Computed values

[GFN1-xTB (tight binding)] ordered AgCl0.6I0.2Br0.2 (Imm2, no. 44) (remark: doubtful: the cell and its end members may not have kept one structure): formation energy referenced to the Immm phases of Ag5Cl3I2 and Ag5Cl3Br2 = -3.091 meV atom⁻¹